First-principles data

Q: What does PBEsol give for Bi substituting for Te (Bi_{Te}) (site 3 of 3) in CdSeTe3Zn3 (R3m, No. 160) (1 in 12) (remark: doubtful: the moment doesn't fit the electron count, so bands are partly filled on this k-mesh)?
A: The net μ_spin per cell is 0.556 Bohr magnetons and the largest single-site spin moment (m_max) is 0.107 Bohr magnetons.